According to transition-state theory on optB88-vdW//r2SCAN+rVV10, HfCl4 adsorbed on a full inhibitor layer of butanethiol (bound by BuSH + NH2* → C4H9S* + NH3; 3.8 per nm²), less one molecule per cell, on aminated monoclinic HfO2(001) with 3.8 × 10¹⁴ cm⁻² bridging NH2 and 3.8 × 10¹⁴ cm⁻² bridging OH (at a gas pressure of 10 Pa, in a 1.06 nm² simulation cell) (remark: not checked against measurements; the slab has a lower form; with estimated vibrations) has a log10 θ_mol,eq (fractional, non-reactive) at 250 °C of 0.0.
At the rev-vdW-DF2//r2SCAN+rVV10 level, the reaction Mo(PhEt)2 → MoC8H10(H)* + C8H10* (addition of the surface's O-H to its PhEt ligand and its Mo, with what it took from the surface in brackets, in which further bonds part too; Mo(PhEt)2 = bis(ethylbenzene)molybdenum) on O-terminated TiN(111) with 1 ML O on the sites of the next N layer and H on 1/3 of the O atoms (cell footprint 1.62 nm²) (remark: r2SCAN+rVV10 missed its lab check on barriers) shows a reaction barrier from the adsorbed state of 2.07 eV and a ΔE_TS (vs. separated reactants) of 0.88 eV.
At the transition-state theory on optB88-vdW//r2SCAN+rVV10 level, the reaction MoO2Cl2 → MoOCl2* + O* at a full inhibitor layer of butanal (bound by butanal → C4H7O* + ½ H2; 3.8 per nm²) on clean (0001) facet of Ru (at a gas pressure of 10 Pa, in a 1.57 nm² simulation cell) (remark: not checked against measurements; a higher saddle may lie on the way; an unconfirmed saddle; the inhibitors move aside, over an unknown barrier; the product can fall back, so it assumes a further step that takes 1 s; with estimated vibrations) shows a log10 of the net rate per site in s⁻¹ at 250 °C, for this reaction in the absence of competing ones of -0.4, a log10 of the net rate per site in s⁻¹ at 400 °C, for this reaction in the absence of competing ones of -3.1 and a log10 of the net rate per site in s⁻¹ at 550 °C, for this reaction in the absence of competing ones of -5.0.
According to transition-state theory on rev-vdW-DF2//r2SCAN+rVV10, H2 adsorbed on a full inhibitor layer of 1,3-dimethylimidazol-2-ylidene (bound by IMe → C5H7N2* + ½ H2; 3.4 per nm²) on clean (110) facet of W (cell footprint 1.48 nm²) (remark: r2SCAN+rVV10 missed its lab check on layers' densities and losses) has a base-10 logarithm of the rate constant for desorption of the intact molecule in s⁻¹ at 150 °C of 12.6, a base-10 logarithm of the rate constant for desorption of the intact molecule in s⁻¹ at 250 °C of 12.6, a base-10 logarithm of the rate constant for desorption of the intact molecule in s⁻¹ at 350 °C of 12.5 and a base-10 logarithm of the rate constant for desorption of the intact molecule in s⁻¹ at 450 °C of 12.4.
According to r2SCAN+rVV10, the reaction O-H* + TiBr4 → O-TiBr3* + HBr at a full inhibitor layer of (dimethylamino)trimethylsilane (bound by SiMe3(NMe2) + H* → SiC3H9* + C2H7N; 2.8 per nm²) on a-SiO2 (4.1 OH/nm²) (cell footprint 1.45 nm²) (remark: not checked against measurements; one patch of a glass that a learned potential made; the slab has a lower form) has a ΔE_TS (vs. separated reactants) of 1.64 eV, a reaction barrier from the adsorbed state of 2.11 eV, a ΔE‡ shift of the TS level by the inhibitor (inhibited − uninhibited, best site on each) of 1.88 eV, a reaction energy before product desorption, relative to the separated reactants of 0.63 eV and a ΔE_r for non-interacting reactants going to non-interacting products of 0.93 eV.